LAK ΔSCF on r²SCAN geometries gives an In atom (with a share of the trapped electrons; neighbours O at 2.09, 2.12 and 2.19 Å; nearest metal Zn at 2.65 Å; 1.49 Å from the defect) at an O vacancy (charge 0; the missing O was bonded to 1 In and 3 Zn; nearest metals In at 1.5 Å, Zn at 2.0 Å, Zn at 2.1 Å, Zn at 2.2 Å and Ga at 3.9 Å) in InGaZnO₄ in the amorphous phase (remark: not checked against measurements; a learned potential made the glass) a ΔBE(In 3d) relative to the In mean in the defect-free film of -0.29 eV.